First-principles data

low-density a-InGaZnO$_{4}$ (ρ = 4.75 g/cm³), O atom (bonded to 1 In and 3 Zn at 1.98 to 2.12 Å), defect-free, melt-quenched sample 5
functional: LAK on r2SCAN geometries
remark: such values missed their lab check; a learned potential made the glass
NQCC C_Q for ¹⁷O: -3.01 MHz